Computed values

Calculations on Tl₃SbSe₃ (P2₁3) with r2SCAN+rVV10 yield a mean Bader charge on thallium atoms of 0.51 e, a mean Bader charge on antimony atoms of 0.87 e and a mean Bader charge on selenium atoms of -0.80 e.
Calculations on SrRh2SiP (I4mm) with DFT (r2SCAN) yield a Rh 4d orbital occupancy per atom of 8.4, a rhodium 4d band centre (filled states only, Fermi level at zero) of -3.61 eV, a Si 3p orbital occupancy per atom of 2.8, a silicon 3p band centre (filled states only, Fermi level at zero) of -4.01 eV, a P 3p orbital occupancy per atom of 3.8 and a phosphorus 3p band centre (filled states only, Fermi level at zero) of -4.64 eV.
With DFT (r2SCAN), we obtain for Mg2Ir5B2As (P4/mbm) a C11 of 356 GPa, a C12 of 163 GPa, a C13 of 160 GPa, a C33 of 401 GPa, a C44 of 85.2 GPa and a C66 of 113 GPa.
With r2SCAN+rVV10, we obtain for SnS₂ (R3̄m) a basal-plane hole effective mass of 1.5 m_0 and a hole mass parallel to the c-axis of 0.56 m_0.
Calculations on C5H6AgN3O2 (Fdd2) with r2SCAN+rVV10 yield a N 2p orbital occupancy per atom of 3.1, a VBM-referenced center of mass of the occupied N 2p partial DOS of -5.57 eV, a H 1s orbital occupancy per atom of 0.6 and a VBM-referenced center of mass of the occupied H 1s partial DOS of -5.67 eV.
Calculations on SnKSb (P6₃mc) with r2SCAN+rVV10 yield a nearest-neighbour bond length d(Sn–Sb) of 2.90 Å and a nearest-neighbour bond length d(K–Sb) of 3.53 Å.
Calculations on C₁₅H₁₉ClN₂OS (P1̄) with r2SCAN+rVV10 yield a N 2p orbital occupancy per atom of 3.4, a VBM-referenced center of mass of the occupied N 2p partial DOS of -5.65 eV, a S 3p orbital occupancy per atom of 4.4, a VBM-referenced center of mass of the occupied S 3p partial DOS of -1.15 eV, a Cl 3p orbital occupancy per atom of 5.1 and a VBM-referenced center of mass of the occupied Cl 3p partial DOS of -3.62 eV.
Calculations on Au₆AgBa₂Si (R3̄m) with DFT (r2SCAN) yield an orbital-resolved DOS at E_F for Ba 5d (eV⁻¹ per Ba atom) of 0.60, an orbital-resolved DOS at E_F for Ag 4d (eV⁻¹ per Ag atom) of 0.066, an orbital-resolved DOS at E_F for Au 5d (eV⁻¹ per Au atom) of 0.070 and an orbital-resolved DOS at E_F for Si 3p (eV⁻¹ per Si atom) of 0.31.